First-principles data

Crystal & Symmetry & Theory & Sommerfeld coefficient γ [mJ/(mol K²)] \\
\hline
Sc$_2$MgTl & Fm$\bar{3}$m & PBEsol with the coupling to phonons & 11.47 \\
LiNb2S4 & P-3m1 & PBEsol with the coupling to phonons & 10.50 \\
LiSc$_2$Ir & Fm$\bar{3}$m & PBEsol with the coupling to phonons & 7.01 \\
La$_6$ScTl & Fm$\bar{3}$m & PBEsol with the coupling to phonons & 32.40 \\
Li$_2$PdAl & F$\bar{4}$3m & PBEsol with the coupling to phonons & 4.68 \\
TiIn & P4/mmm & PBEsol with the coupling to phonons & 4.53 \\
CaLaSi$_4$ & I$\bar{4}$m2 & PBEsol with the coupling to phonons & 8.13 \\
LuPb3 & Pm-3m & PBEsol with the coupling to phonons & 11.68 \\